First-principles data

Sr₅Rh₂Pd₂Ge₄H₅F (I-4m2, no. 119) | r²SCAN | calculated Eg: 0.00 eV
Cs₂CuVTe₃S (Pca2₁, no. 29) | r²SCAN | net spin moment: 0.00 μ_B/atom